First-principles data

We ran HSE06@PBE on the (100) surface of Mg3H2Cl4 (space group I4/mmm) (3.6 Å film) and found that its conduction band minimum below the vacuum level is 2.93 eV. We ran PBEsol on W substituting for Ta in Ta2O5 (space group Cmmm) (12.5% W) (remark: doubtful) and found that its total spin moment per cell is 0.375 μ_B and its maximum local spin moment is 0.108 μ_B. When a sheet of CuSnO2 (space group P4mm) (3 layers) is calculated with PBE+D3(BJ) (remark: doubtful), the electronic density of states near the Fermi level (within about 0.2 eV) is 0.321 states/eV per atom. When Sr2MgWO6 (space group Fm-3m) is calculated with PBE, the mass density is 6.240 g cm⁻³, the average distance from each atom to its closest neighbor is 2.123 Å, the lattice parameter a is 7.991 Å and the average distance from Sr to its 12 nearest neighbors is 2.826 Å.